Calculated properties

Compound & Symmetry & Case & measured & Theory & Remark & Reflectance R at λ = 589 nm [%] & Refractive index n (λ = 589 nm) & k at 589 nm & Refractive index n (λ = 193 nm) & k at 193 nm \\
\hline
tetragonal TaRu & - & biaxially strained by +0.5% in the (100) plane & - & r2SCAN meta-GGA & - & 49.58 & 3.949 & 2.615 & 1.440 & 3.296 \\
TiSnPtSe6 & No. 156 & +2% strain along the [1-100] axis, no transverse cell relaxation & - & rev-vdW-DF2 & - & 45.82 & 3.434 & 2.386 & 1.367 & 2.188 \\
Mn2FePtPd2 & No. 99 & uniaxial strain ε = -1.5% along [110] & - & GGA-PBEsol & not the ground state & 55.18 & 2.878 & 3.263 & 1.067 & 1.786 \\
Sn6S2PoTe3 & C2/m & +0.75% uniaxial strain along [010] & - & GGA-PBEsol & - & 72.41 & 3.559 & 5.551 & 1.264 & 1.953 \\
CsCl-type CdTe & - & - & CdTe (F-43m): refractive index 2.74 (single crystal, average index) & r2SCAN meta-GGA & - & 48.46 & 2.134 & 2.596 & 1.388 & 2.105 \\
ZrRuSi & P-62m & - & - & MS-B86bl & - & 55.05 & 4.347 & 3.176 & 1.907 & 1.778 \\
ZrTaNb & No. 156 & biaxially strained by -3.6% in the (0001) plane & - & WC & - & 59.88 & 2.747 & 3.654 & 0.929 & 2.734 \\
IrB2 & Pmmn & at 5 GPa & - & r2SCAN meta-GGA & - & 54.74 & 2.433 & 3.117 & 2.260 & 1.659 \\
Ta2B & I4/mcm & +4.5% biaxial strain in the (001) plane & - & r2SCAN-L & - & 51.88 & 4.026 & 2.864 & 2.520 & 2.507 \\
ZnTe & No. 194 & 4 GPa & ZnTe (F-43m) at ambient pressure: refractive index 3.1 (300 K, near band gap, long-wavelength side) & revTPSS & - & 32.80 & 3.645 & 0.346 & 1.501 & 2.181 \\
CdNiOS & No. 129 & - & - & r2SCAN meta-GGA & - & 32.02 & 2.011 & 1.664 & 1.763 & 1.346 \\
TaP & No. 109 & biaxially strained by -1.5% in the (100) plane & - & SCAN & - & 48.45 & 4.298 & 2.298 & 2.737 & 2.543 \\